Calculated properties

We ran r2SCAN on Ta₂Nb₅ [No. 166] and found that its average Bader volume of Ta is 18.9 Å³ and its average Bader volume of Nb is 17.7 Å³.

We ran r2SCAN on YNiGe₂ [No. 63] and found that its average Bader volume of Y is 15.7 Å³, its average Bader volume of Ni is 14.5 Å³ and its average Bader volume of Ge is 20.1 Å³.

We ran r²SCAN+U on Sr8Cr3RuO16 [I422] and found that its average Bader volume of Sr is 16.1 Å³, its average Bader volume of Cr is 6.8 Å³, its average Bader volume of Ru is 9.5 Å³ and its average Bader volume of O is 13.2 Å³.

We ran r2SCAN on BaNd₂FeS₅ [No. 140] and found that its average Bader volume of Ba is 25.9 Å³, its average Bader volume of Nd is 18.5 Å³, its average Bader volume of Fe is 12.3 Å³ and its average Bader volume of S is 27.0 Å³.

We ran r2SCAN on ordered Ga₀.₃₇₅Al₀.₆₂₅ [No. 65] and found that its average Bader volume of Ga is 19.4 Å³ and its average Bader volume of Al is 14.5 Å³.

When Hf₂Pd₅Pt₅ [No. 12] is calculated with r2SCAN, the average Bader volume of Hf is 11.6 Å³, the average Bader volume of Pd is 15.3 Å³ and the average Bader volume of Pt is 17.8 Å³.

We ran r2SCAN on TiZn₃ [No. 194] and found that its average Bader volume of Ti is 11.1 Å³ and its average Bader volume of Zn is 15.5 Å³.

We ran r2SCAN on SrCaLaSbO₆ [No. 7] and found that its average Bader volume of Sr is 16.6 Å³, its average Bader volume of Ca is 11.0 Å³, its average Bader volume of La is 18.7 Å³, its average Bader volume of Sb is 8.8 Å³ and its average Bader volume of O is 14.3 Å³.

We ran r²SCAN+rVV10 on RbYbInSe₃ [No. 63] and found that its average Bader volume of Rb is 29.1 Å³, its average Bader volume of Yb is 16.7 Å³, its average Bader volume of In is 20.1 Å³ and its average Bader volume of Se is 39.0 Å³.

We ran r²SCAN+U on Rb₃MnO₄ [No. 5] and found that its average Bader volume of Rb is 27.6 Å³, its average Bader volume of Mn is 8.0 Å³ and its average Bader volume of O is 18.9 Å³.

We ran r²SCAN+rVV10 on La₅SnBi₄ [No. 87] and found that its average Bader volume of La is 25.4 Å³, its average Bader volume of Sn is 46.2 Å³ and its average Bader volume of Bi is 46.9 Å³.

We ran r2SCAN on PdAg₂ [No. 12] and found that its average Bader volume of Pd is 16.7 Å³ and its average Bader volume of Ag is 16.2 Å³.